crystal  symmetry  case  functional  work function [eV]
TaMoNiAl(110) surface  F-43m, cubic  thickness t = 10.8 Å  DFT (LDA)  4.69